With r2SCAN+D4, we obtain for ScAl₂C₂ [P3̄m1, No. 164] a density of 3.54 g/cm³, an energy above competing phases of 88 meV/atom and a states at Fermi level of 0.21 per eV per atom.

Calculations on Hf₂Zr₅NbN₈ [Immm, No. 71] with DFT (r2SCAN) yield a density of 8.97 g/cm³, an energy above competing phases of 55 meV/atom, a cohesive energy of 7.21 eV/atom and a states at Fermi level of 0.33 per eV per atom.

Calculations on indium(III) selenide (In₂Se₃) [Pna2₁, No. 33] with r2SCAN+rVV10 yield a density of 5.93 g/cm³ and a cohesive energy of 3.35 eV/atom. Measurements on In2Se3 (hexagonal) find a density of 5.8 g/cm³ (298 K). Measurements on In2Se3 (phase not stated) find a cohesive energy of 3.05 eV per atom (heats of formation).

Calculations on AlNbO₃ [P6̄m2, No. 187] with DFT (r2SCAN) yield a density of 5.49 g/cm³, an energy above competing phases of 0 meV/atom and a cohesive energy of 6.66 eV/atom.

Calculations on Nb₂VO₄ [Cm, No. 8] with r2SCAN+U yield a density of 6.20 g/cm³ and an energy above competing phases of 28 meV/atom.

Calculations on NaMoSbO₄F₂ [P4̄2₁m, No. 113] with r2SCAN+rVV10 yield a density of 4.59 g/cm³, an energy above competing phases of 28 meV/atom and a cohesive energy of 4.81 eV/atom.

Calculations on PtAu₃ [P6₃/mmc, No. 194] with DFT (r2SCAN) yield a density of 19.26 g/cm³, an energy above competing phases of 49 meV/atom, a cohesive energy of 3.94 eV/atom and a states at Fermi level of 0.33 per eV per atom.

With r2SCAN+rVV10, we obtain for GeSiAs₂ [R3m, No. 160] a density of 4.42 g/cm³, an energy above competing phases of 25 meV/atom and a cohesive energy of 3.81 eV/atom.

With r2SCAN+rVV10, we obtain for In₃Ga₄AlSe₁₂S₈ [P1, No. 1] a density of 4.41 g/cm³, an energy above competing phases of 67 meV/atom and a cohesive energy of 3.40 eV/atom.

Calculations on CaHf(BO3)2 [R-3] with DFT (r2SCAN) yield a density of 4.97 g/cm³, an energy above competing phases of -2 meV/atom and a cohesive energy of 6.98 eV/atom.

With r2SCAN+U, we obtain for Ba2TiO4 [P21/c] a density of 5.14 g/cm³ and an energy above competing phases of -14 meV/atom. Measurements on it find a density of 5.3 g/cm³ (pycnometric).

Calculations on Zr₂RhIrGeTe [Pmm2, No. 25] with DFT (r2SCAN) yield a density of 9.35 g/cm³, an energy above competing phases of 1 meV/atom and a cohesive energy of 6.00 eV/atom.

Calculations on ScMoC2 [P63/mmc] with DFT (r2SCAN) yield a density of 6.19 g/cm³, an energy above competing phases of -1 meV/atom, a cohesive energy of 6.68 eV/atom and a states at Fermi level of 0.35 per eV per atom.

With r2SCAN+rVV10, we obtain for tetraphosphorus hexasulfide (P₄S₆) [P2₁/c, No. 14] a density of 2.24 g/cm³, an energy above competing phases of 10 meV/atom and a cohesive energy of 3.47 eV/atom.

Calculations on BaAlN [P4/nmm] with vdW-DF3-opt2 yield a density of 4.61 g/cm³, an energy above competing phases of 396 meV/atom and a states at Fermi level of 0.39 per eV per atom.

With DFT (r2SCAN), we obtain for KSnSb [P6₃mc, No. 186] a density of 4.21 g/cm³, an energy above competing phases of -40 meV/atom and a cohesive energy of 2.66 eV/atom.